A surface Cu atom (bonded to 9 Cu, and to Mo of the adsorbate; 0.2 Å below the adsorbate-free surface's top heavy atom) beside intact adsorbed MoO2Cl2 on adsorbate-free Cu(111) (adsorbed at an areal density of 1.14/nm²) was studied in r²SCAN ΔSCF on r²SCAN+rVV10 geometries (remark: its lab check passed, but had no case like this; partly dissociated, with a bond stretched by over 18%; at best metastable, as a reacted form is lower), where its binding energy of the Cu 2p3/2 photoemission line (zero at the Fermi level, calibrated using one measured line) equals 933.05 eV, its XPS chemical shift of Cu 2p3/2 from the substrate component equals 0.24 eV, its Cu 2p3/2 CLS in the initial-state approximation, relative to the substrate peak equals 0.36 eV and its ΔBE_final(Cu 2p3/2) vs. substrate peak equals -0.12 eV.